DFT results

SrNi2(PO4)2·2H2O (C2/m, No. 12), (001) surface plane, terminated by a half-occupied layer of Ni over OH, from the bulk band edges by r2SCAN+U => ionization potential (IP) 6.96 eV
Ba4TiRu3O12 (R-3m), (10-11) surface, ending in Ti over Ba, from the bulk band edges by DFT (r2SCAN) => ionization potential (IP) 3.32 eV
SrSc2S4 (Pnma), (100) surface, ending in Sr over S, from the bulk band edges by hybrid DFT (HSE06) => ionization potential (IP) 5.09 eV
Ag2CdGeS4 (Pna21, No. 33), (110) surface plane, terminated by CdGeS2 over AgCdS, from the bulk band edges by DFT (r2SCAN) => ionization potential (IP) 6.16 eV